First-principles data

When the reaction SnBr$_{2}$(g) + e⁻ → SnBr⁺(g) + Br⁻(g) + e⁻ is calculated with B2GP-PLYP-D3(BJ)//ωB97X-D3(BJ) (remark: not checked against measurements), the E$_{th}$ (thermochemical, 0 K) is 7.17 eV. When the gas-phase dissociative electron attachment e⁻ + MoOCl(OEt) → MoOCl⁻ + OEt is calculated with r2SCAN-D4//ωB97X-D3(BJ) (remark: not checked against measurements; a ground state's spin is unsure; a structure keeps a stray imaginary mode), the E$_{th}$ (thermochemical, 0 K) is 2.75 eV. When the dissociative attachment process e + CHFCl → Cl⁻ + CHF in the gas phase is calculated with ωB97M-V//ωB97X-D3(BJ) (remark: not checked against measurements), the E$_{th}$ (thermochemical, 0 K) is -0.16 eV. We ran ωB97M-V//ωB97X-D3(BJ) on O-atom loss on electron ionization of gaseous WOBr₂ (products: WBr₂⁺ + O + 2 e⁻) (remark: not checked against measurements; a ground state's spin is unsure) and found that its E$_{th}$ (thermochemical, 0 K) is 15.51 eV. When Cl-atom loss on electron ionization of gaseous AlCl₂(OH) (products: AlCl(OH)⁺ + Cl + 2 e⁻) is calculated with ωB97M-V//ωB97X-D3(BJ) (remark: not checked against measurements), the E$_{th}$ (thermochemical, 0 K) is 12.54 eV. When electron-impact dissociative attachment of AlCl₃(AsH₃) gas forming AlCl₂(AsH₃) and Cl⁻ is calculated with B2GP-PLYP-D3(BJ)//ωB97X-D3(BJ) (remark: not checked against measurements), the E$_{th}$ (thermochemical, 0 K) is 1.64 eV. When the gas-phase dissociative electron attachment e⁻ + BH2Me → BHMe⁻ + H is calculated with CCSD(T)//ωB97X-D3(BJ) (remark: not checked against measurements), the E$_{th}$ (thermochemical, 0 K) is 4.35 eV. When neutral loss of PH₃ on electron ionization of gaseous AlCl₃(PH₃) (products: AlCl₃⁺ + PH₃ + 2 e⁻) is calculated with B2GP-PLYP-D3(BJ)//ωB97X-D3(BJ) (remark: not checked against measurements), the E$_{th}$ (thermochemical, 0 K) is 12.23 eV.